DFT results

When the (100) FeCo2Pt surface (I-4m2) (3.6 Å thick film) is calculated with HISS (remark: doubtful: the run may have ended in a false, metastable or unconverged electronic or spin state), the D(E) averaged from about 0.2 eV below to about 0.2 eV above E_F is 0.192 states/eV per atom and the spin polarisation of the electronic states near the Fermi level is 9.73 %.

We ran HSE on the (010) Sc3CoCu2 surface (Cmmm) (13.4 Å thick film) (remark: doubtful: it includes the strain energy of another functional's geometry) and found that its surface energy per unit area is 1.26 J/m².

We ran AM05 on SrCaPt6Ga4 (P6/mmm) and found that its ΔH_f is -0.86 eV atom⁻¹.

When the (11-20) BaCuSi surface (P-6m2) (8.2 Å thick film) is calculated with r2SCAN+SOC, the surface energy per unit area is 0.79 J/m².

When the (110) Ba2MgSO6 surface (Fm-3m) (5.5 Å thick film) is calculated with GGA-PBEsol, the surface energy per unit area is 1.04 J/m².

We ran r2SCAN+D3(BJ) on PtTeS4 (P-1) and found that its Hill shear modulus is 18.21 GPa, its modulus of elasticity (Hill average) is 46.04 GPa and its VRH Poisson's ratio is 0.264.

We ran GGA-PBEsol on cubic perovskite strontium ferrate(IV) (Pm-3m) and found that its D(E) averaged from about 0.4 eV below to about 0.4 eV above E_F is 0.243 states/eV per atom, its spin polarisation of the electronic states near the Fermi level is -34.63 % and its maximum spin magnetic moment on a single atom is 2.658 μ_B. In the lab, it shows an ordered moment of 2.7 μB (cubic perovskite, for Fe, spiral order, near-stoichiometric oxygen).

When Hf3ZrS7Se (P3m1) is calculated with DD-r2SCANH, the computed widest DOS gap near the Fermi level E_F is 1.485 eV and the computed E_LUMO − E_HOMO is 1.485 eV.

We ran GGA-PBEsol on oxygen replacing fluorine (site 1 of 2) in In2TiF6 (C2/m) (site fraction 1/18) and found that its net spin magnetic moment per cell is 1 μ_B and its maximum spin magnetic moment on a single atom is 0.123 μ_B.

When a sheet of Bi2OS2 is calculated with GGA-PBEsol, the computed widest DOS gap near the Fermi level E_F is 1.900 eV and the computed E_LUMO − E_HOMO is 1.900 eV.

We ran HISS on the (110) Hf2PdAu3 surface (P4mm) (4.9 Å thick film) and found that its computed band-gap energy is 0.00 eV.

When BaMgGe (P4/nmm) is calculated with HSE12, the D(E) averaged from about 0.4 eV below to about 0.4 eV above E_F is 0.067 states/eV per atom.

We ran rVV10 on TaWS2Se2 (R3m) and found that its second-order elastic constant C33 is 55.13 GPa, its second-order elastic constant C44 is 12.26 GPa and its VRH Poisson's ratio is 0.259.

We ran HSE on TiMoB4 (P6/mmm) and found that its D(E) averaged from about 0.4 eV below to about 0.4 eV above E_F is 0.288 states/eV per atom.

When a two-dimensional structure of SbSeCl (R-3m) (number of layers: 5) is calculated with HSE06+D3, the computed lowest direct bandgap is 1.471 eV and the directionally averaged hole effective mass (harmonic mean) is 3.109 mₑ.

We ran LDA+U on Mn substituting for V in VOF2 (Pnn2) (1 in 8) and found that its net spin magnetic moment per cell is 10 μ_B and its maximum spin magnetic moment on a single atom is 3.719 μ_B.